First-principles data

## CaCuGa (C2/m, no. 12)
DFT-r2SCAN results
shear modulus: 31.1 GPa
Young's modulus (Y): 79.6 GPa
Poisson ratio (ν): 0.28
ρ_calc: 4.91 g/cm³
B: 59.3 GPa
elastic anisotropy index Aᵁ: 0.68